DFT results

| Compound | Symmetry | System | Functional | Formation energy [eV per atom] |
|---|---|---|---|---|
| Cu2GaRh3O7 | P21/m | no spin | r2SCAN+U | -1.1 |